According to r2SCAN on r2SCAN+rVV10 geometries, a C atom (in C8H19HfN2; bonded to 2 H, N and C; one of 3 alike) of the adsorbed product of the step O-Hf(NEt2)3* → O-Hf(NEt2)(NEtCHMe)* + HNEt2 (earlier: Hf(NEt2)4 binds at O-H and loses NEt2 as HNEt2) on α-cristobalite SiO2(101) with 4.9 single silanols per nm² (coverage 0.61 per nm²) (remark: the product may have lower forms) has a Q_Bader of C (ground state) of 0.35 e, a final-state Bader charge of C, including the core-hole charge of -0.73 e, a Bader electron gain ΔN of the adsorbate in response to core ionization (overestimates the transferred charge) of 0.11 and a spread of the C 1s initial-state shifts across like atoms (highest minus lowest) of 0.34 eV.
According to r2SCAN on r2SCAN+rVV10 geometries, a C atom (in C2H5Zn; bonded to 2 H, C and Zn) of the adsorbed product of the step ZnEt2 → ZnEt* + Et* on Ru(0001) (clean surface) (adsorbed at an areal density of 0.99/nm²) (remark: the product may have lower forms) has a Q_Bader of C (ground state) of -0.26 e.